First-principles data

compound & space group & method & crystallographic density D$_{x}$ [g/cm3] & decomposition energy ΔE$_{d}$ (compound minus competing phases) [meV/atom] & cohesive energy of the solid [eV per atom] & N(E$_{F}$) [per eV per atom] \\
\hline
BaTi$_{2}$Nb$_{2}$O$_{6}$ & P4/mmm, #123 & DFT (r2SCAN) & 6.19 & 19 & 6.61 & 0.16 \\